Crystal	Case	Theory	Remark	log k (base 10, k in s⁻¹) for the surface reaction from the adsorbed state at 400 °C
a-SiO2 (4.1 OH/nm²)	reaction O-H* + MoCl5 → O-MoCl4* + HCl at a full inhibitor layer of acetic acid (bound by AcOH + OH* → C2H3O2* + H2O; 3.4 per nm²), 1.45 nm² slab cell, gas phase at 10 Pa	transition-state theory on rev-vdW-DF2//r2SCAN+rVV10	not checked against measurements; one patch of a glass that a learned potential made; the slab has a lower form; with estimated vibrations	-5.1